Simulation summary

Compound; Case; Functional; Remark; Result
Al on Si's site with added H near the interface of nitrided SiO2 on the polar faces of 4H-SiC; interface 1 of nitrided SiO₂ on Si-face 4H-SiC (0001), 5.8 Å into the 4H-SiC; HISS; "one site in one model; not checked against measurements"; passivation reaction energy referenced to H₂ molecules, with the Fermi level at midgap of 4H-SiC (negative = exothermic) 0.95 eV
O vacancy with added H near the interface of SiO₂ on Si₀.₇₅Ge₀.₂₅(110) strained to Si; 0.3 Å from interface 1 on the amorphous SiO₂ side; r2SCAN meta-GGA; "one site in one model; not checked against measurements"; passivation reaction energy Er (products minus reactants) using H₂ molecules as the reference, with the Fermi level halfway between the Si₀.₇₅Ge₀.₂₅ band edges 0.72 eV
N vacancy with 2 H atoms added near the interface between Si₃N₄ and the polar faces of GaN; GaN(0001)/a-Si₃N₄, Ga face, interface 1, distance 5.1 Å into a-Si₃N₄; r2SCAN meta-GGA; "one site in one model; includes a wider rearrangement of the stack; the passivant doesn't stay bonded at the defect; not checked against measurements"; passivation reaction energy Er (products minus reactants) using H₂ molecules as the reference, with the Fermi level halfway between the GaN band edges -0.85 eV
an O vacancy with added 2 H near the interface of amorphous HfO2 on monolayer MoS2; 1.1 Å into the amorphous HfO2 from interface 1; HISS; "one site in one model; the defect moves or rebonds away from this site; a lower structure may be missing; the passivant doesn't stay bonded at the defect; not checked against measurements"; ΔE_rxn for passivation against H₂ molecules at a mid-gap EF of monolayer MoS₂ (negative exothermic) -2.12 eV